Within PET-OMat-S (machine-learned potential), cubic magnesium manganese oxide (Mg$_6$MnO$_8$) [Fm$\bar{3}$m, no. 225] (remark: without LO-TO splitting) is found to have a highest Γ-point phonon frequency of 586 cm⁻¹.
Within MACE-MPA-0 (machine-learned potential), Cd3HgS2Te2 [R3m] (remark: without LO-TO splitting) is found to have a highest Γ-point phonon frequency of 247 cm⁻¹.
Within MACE-MPA-0 (machine-learned potential), BaLaNS [Pca21] (remark: without LO-TO splitting) is found to have a highest Γ-point phonon frequency of 460 cm⁻¹.
trigonal LaGeNbO$_6$ [P$\bar{3}$1c, no. 163] was studied in SevenNet-l3i5 (machine-learned potential) (remark: without LO-TO splitting), where its highest Γ-point phonon frequency equals 695 cm⁻¹.